Calculated properties

Task: estimate the DFT (LDA) result for BeTlBr$_3$ (C2/m, monoclinic).
Answer: electron effective mass 0.54 m_e

Q: What does DFT-HSE06 give for copper cadmium tin sulphide (Cu$_2$CdSnS$_4$) (Fmm2, orthorhombic)?
A: The electron effective mass is 0.16 m_e.

Q: What does PBEsol+D3(BJ) give for SrTe$_3$ (P$\bar{4}$2$_1$m, tetragonal) (remark: doubtful: the gap is so narrow that the bands may be inverted)?
A: The electron effective mass is 0.13 m_e.

Task: estimate the HSE06+D3(BJ) result for a nanosheet of W$_2$S$_3$Te (C2/m, monoclinic) (thickness 1 layer).
Answer: electron effective mass 0.39 m_e

Task: estimate the DFT-PBEsol result for Fr3KBr2Cl2 (Cmmm).
Answer: electron effective mass 0.35 m_e

Q: What does rMS-RPBEl give for Al$_2$CS (I$\bar{4}$2d, tetragonal)?
A: The electron effective mass is 0.32 m_e.

Task: estimate the DFT-HSE06 result for RbCdInBr6 (P312).
Answer: electron effective mass 0.51 m_e

Q: What does DFT-HSE06 give for Ti3MnO8 (Cm) (remark: doubtful)?
A: The electron effective mass is 0.77 m_e.

Task: estimate the DFT-PBEsol result for BaLuAuTe3 (Cmcm).
Answer: electron effective mass 0.52 m_e

Q: What does DFT-PBEsol give for Cs2H4AsPO8 (C2)?
A: The electron effective mass is 0.60 m_e.

Task: estimate the r2SCAN+SOC result for HgZn$_4$S$_2$Te$_3$ (Cm, monoclinic).
Answer: electron effective mass 0.11 m_e

Task: estimate the DFT-r2SCAN result for LiHfZrN$_3$ (C2/m, monoclinic) (remark: doubtful).
Answer: electron effective mass 0.65 m_e

Task: estimate the DFT-PBEsol result for KHI$_2$ (I4/mcm, tetragonal) (remark: doubtful).
Answer: electron effective mass 0.29 m_e

Q: What does MS2 give for MgAlGaSe2Te2 (C2) (remark: doubtful)?
A: The electron effective mass is 0.39 m_e.

Q: What does r2SCAN-L give for a nanosheet of WMoSe$_2$Te$_2$ (Cm, monoclinic) (2-layer)?
A: The electron effective mass is 0.55 m_e.

Task: estimate the HLE16 result for GaB$_2$P$_2$Sb (P3m1, trigonal).
Answer: electron effective mass 0.25 m_e

Task: estimate the DFT-r2SCAN result for Sr2CuAsO (P21/m).
Answer: electron effective mass 0.75 m_e

Q: What does r2SCAN+D3(BJ) give for Cd$_3$SnSe$_4$ (I$\bar{4}$2m, tetragonal) (remark: doubtful)?
A: The electron effective mass is 0.82 m_e.

Q: What does rev-vdW-DF2 give for Sb4ScBi3Se6Te6 (Pm)?
A: The electron effective mass is 0.22 m_e.

Task: estimate the r2SCAN+rVV10 result for a sheet of W2SeTe3 (P2/m) (2 layers).
Answer: electron effective mass 0.50 m_e

Q: What does DFT-r2SCAN give for K$_4$InGa$_3$S$_8$ (P1, triclinic)?
A: The electron effective mass is 0.40 m_e.

Task: estimate the SCAN result for KNa$_2$YBr$_3$Cl$_3$ (P1, triclinic) (remark: doubtful).
Answer: electron effective mass 4.06 m_e

Q: What does r2SCAN+SOC give for CsLaTe$_2$ (R3m, rhombohedral)?
A: The electron effective mass is 0.66 m_e.

Q: What does DFT-PBEsol give for Na7LiO8 (C2/m)?
A: The electron effective mass is 0.81 m_e.

Task: estimate the DFT (LDA) result for AlSiS3 (P-31m).
Answer: electron effective mass 0.43 m_e

Task: estimate the DFT-r2SCAN result for Sn4GeTe5 (I4).
Answer: electron effective mass 0.19 m_e

Q: What does rVV10 give for a nanosheet of ZnPS$_3$ (P$\bar{1}$, triclinic) (thickness 1 layer)?
A: The electron effective mass is 0.38 m_e.

Q: What does DFT-PBEsol give for thallium(I) hexafluoroantimonate (TlSbF$_6$) (C2/m, monoclinic) (remark: doubtful)?
A: The electron effective mass is 1.02 m_e.

Q: What does rVV10 give for a nanosheet of tin dichloride (SnCl$_2$) (C2/m, monoclinic) (2-layer)?
A: The electron effective mass is 0.65 m_e.

Task: estimate the DFT (LDA) result for SnGeS$_2$Se$_2$ (P222, orthorhombic).
Answer: electron effective mass 0.42 m_e

Task: estimate the DFT-r2SCAN result for Ba$_3$MgGe$_2$ (Ibam, orthorhombic) (remark: doubtful: the gap is so narrow that the bands may be inverted).
Answer: electron effective mass 0.26 m_e

Task: estimate the DFT-r2SCAN result for RbSnTe$_2$S (P$\bar{1}$, triclinic).
Answer: electron effective mass 0.49 m_e